First-principles data

crystal, space group, functional, result, expt.
Li2AcNpF8, #82, r²SCAN+U, computed min. direct gap 3.03 eV; computed SOC-corrected band gap 2.81 eV, -
PtAu7, #225, DFT (r2SCAN), shear modulus of elasticity 26.9 GPa; Young's modulus (Y) 76.5 GPa; Poisson coefficient 0.42; crystal density 19 g cm⁻³; K 168 GPa; universal elastic anisotropy (AU) 0.79, -
Rb3Sc3HfSe8, #166, r²SCAN+rVV10, valence-band separation Ev1 − Ev2 0.00 eV, -
Rb2PtSeS, #44, r²SCAN+rVV10, hole mass along the a-axis 0.71 mₑ; hole mass parallel to the c-axis 1.4 mₑ; effective hole mass parallel to b 11 mₑ, -
Ni3VO4(AsO4), #12, hybrid DFT (HSE06), computed bandgap 3.94 eV, -
MgCuAu2, #123, DFT (r2SCAN), electric field gradient Vzz at Mg 0.02 ×10²¹ V/m²; electric field gradient Vzz at Cu 0.93 ×10²¹ V/m²; EFG asymmetry parameter η at the Cu site 0.00; Cu quadrupolar coupling constant CQ (absolute value) 4.97 MHz; max. NQR freq. (Cu) 2.49 MHz, -
MnPdGa2, P4/mmm, DFT (r2SCAN), distance between the nearest manganese and gallium atoms 2.67 Å; distance between the nearest palladium and gallium atoms 2.67 Å, -
trititanium aluminide (Ti3Al), #139, DFT (r2SCAN), E_form -0.27 eV atom⁻¹, "Ti3Al (P63/mmc): formation enthalpy -101.2 kJ/mol, or -0.26222 eV/atom (from fcc Al and alpha-Ti)"